r2SCAN run on orthorhombic AgCu3Ni2Sn2 intermetallic (No. 38) finished: electronic DOS in a window of about ±0.2 eV centered on the Fermi energy = 0.433 states/eV per atom
PET-MAD-S 1.6 (machine-learned potential) run on cubic ZrPtGe (zirconium platinum germanide) (No. 216) finished: lowest zone-center optical phonon frequency (negative if imaginary) = 179.2 cm⁻¹
PBE run on cubic Mn3Zn2C (manganese zinc carbide) (No. 213) finished: unit-cell parameter a = 6.441 Å
WC run on monoclinic PbSbS2Br (No. 12) finished: atomic volume = 28 A^3/atom
r2SCAN run on TiPtSi (F-43m) finished: G_H = 77.51 GPa, Young's modulus (Voigt–Reuss–Hill average) = 203.3 GPa, C11 = 250.3 GPa, C12 = 144.1 GPa, C44 = 99.83 GPa
PBE+D3(BJ) run on Rb2Cs2PI (R-3m) (remark: doubtful: the gap is so narrow that the bands may be crossed or inverted) finished: computed minimum direct band gap = 0.299 eV
PBE run on HgMgSe2 (P3m1) (remark: without LO-TO splitting) finished: ω_max(Γ) = 255 cm⁻¹
PBE run on Ni3Cu3Sn2 (Pm), -2% uniaxial strain along [001] finished: atomic volume = 14 A^3/atom
PBE run on rhombohedral K2TaNbO6 (potassium tantalum niobium oxide) (No. 160), P = 6 GPa finished: atomic volume = 13 A^3/atom
HSE06@PBE run on rhombohedral Li2TaNbO6 (lithium tantalum niobium oxide) (No. 148), +3% [11-20] uniaxial strain finished: computed band gap = 4.7 eV
LDA run on 4H-SiC (No. 186), +0.75% isotropic strain within the (0001) plane finished: total (electronic + ionic) dielectric constant = 11; vs observed: unstrained SiC (4H, P63mc): static permittivity 9.7 (300 K)
PBE+U run on rhombohedral BiRh2CrO6 (bismuth rhodium chromium oxide) (No. 146) finished: atomic volume = 12 A^3/atom
LDA run on TaRuS4 (P21/c), at 10 GPa finished: electronic DOS in a window of about ±0.4 eV centered on the Fermi energy = 0.471 states/eV per atom
WC run on rhombohedral InAlO3 (indium aluminum oxide) (No. 155) finished: electron band mass = 0.25 m0
r²SCAN+D3(BJ) run on orthorhombic SiP2 (No. 55) finished: electron band mass = 0.32 m0
GFN1-xTB (tight binding) run on β-tin Si, -2.4% [110] uniaxial strain finished: electronic DOS in a window of about ±0.2 eV centered on the Fermi energy = 0.520 states/eV per atom, average v_F = 8.061 10⁵ m/s, E(ε) − E(0) = 5.046 meV/atom, applied uniaxial stress (σ > 0 for tension) = -3.947 GPa
PBEsol run on GeSi2O6 (C222), at 6 GPa finished: atomic volume = 14 A^3/atom
optB88-vdW run on Ta2Mo2Ge3Si5 (Amm2) finished: enthalpy of formation = -0.1 eV per atom
PBE run on ZnSc2S4 (zinc scandium sulfide), freestanding sheet (remark: doubtful) finished: electron work function = 6.6 eV
PBEsol run on trigonal Al2Mo intermetallic (No. 164) finished: D_calc = 5.583 g cm⁻³, mean nearest-neighbour distance = 2.597 Å, unit-cell parameter a = 4.375 Å, lattice constant c = 2.690 Å, avg. NN distance at the Al site (8 neighbors) = 2.673 Å
SevenNet-0 (machine-learned potential) run on δ-TiN, -3.6% [111] uniaxial strain, lateral dimensions fixed finished: lowest zone-center optical phonon frequency (negative if imaginary) = 514.3 cm⁻¹
revPBE run on zinc blende TiC (remark: doubtful: it includes the strain energy of another functional's geometry) finished: energy relative to the rock-salt phase = 638.3 meV/atom
LDA run on zinc blende ZnS finished: computed minimum direct band gap = 1.761 eV; vs observed: band gap 3.6 eV (β, 0 K)
LDA run on monoclinic TaNbO5 (tantalum niobium oxide) (No. 8) (remark: doubtful: it includes the strain energy of another functional's geometry) finished: enthalpy of formation = -3.1 eV per atom
LDA run on TlO4Cl (F-43m), +1.5% biaxial strain in the (110) plane (remark: doubtful) finished: directional harmonic mean hole mass ⟨1/m_h*⟩⁻¹ = 2.290 m0
LDA run on orthorhombic Ag5InSnSb (silver indium tin antimonide) (No. 25), -1.5% isotropic strain within the (001) plane finished: electronic DOS in a window of about ±0.2 eV centered on the Fermi energy = 0.310 states/eV per atom, E(ε) − E(0) = 1.990 meV/atom, mean in-plane stress σ_∥ (positive = tensile) = -0.763 GPa
HSE06 run on rhombohedral Li8SnO6 (lithium tin oxide) (No. 148) finished: computed band gap = 5.8 eV
rigid-ion Morse (force field) run on Mg2Zn3O5 (I-4m2) (remark: without LO-TO splitting) finished: ω_max(Γ) = 682 cm⁻¹
PET-OMAD-S (machine-learned potential) run on HfGeSi4N8 (R3m), -2% biaxial strain in the (10-10) plane finished: E(ε) − E(0) = 13.70 meV/atom, mean in-plane stress σ_∥ (positive = tensile) = -12.00 GPa
PET-OMAD-S (machine-learned potential) run on monoclinic IrPt4Al7 intermetallic (No. 10), P = 16 GPa finished: atomic volume = 15 A^3/atom
SevenNet-0 (machine-learned potential) run on orthorhombic TaHfGeO6 (No. 44) (remark: without LO-TO splitting) finished: ω_max(Γ) = 661 cm⁻¹
r²SCAN+D3(BJ) run on BN, freestanding sheet finished: computed band gap = 5.2 eV